Computed values

| Crystal | Space group | System | Theory | Tr(κ$_L$)/3 (r2SCAN, T = 300 K) [W/m·K] | Smallest principal value of the lattice thermal conductivity tensor at 300 K from the Boltzmann transport equation with r²SCAN [W/m·K] | Ratio of largest to smallest principal lattice thermal conductivity at 300 K from the phonon Boltzmann equation at the r²SCAN level | Mean phonon Γ/ω at 300 K (r2SCAN BTE) [%] | Wave-like tunneling fraction of the lattice thermal conductivity at 300 K from the Boltzmann transport equation with r2SCAN [%] |
|---|---|---|---|---|---|---|---|---|
| Li2CaSiO4 | I-42m | temperature: 300 | Boltzmann equation in r2SCAN | 7.91 | 5.84 | 1.53 | 1.7 | 5 |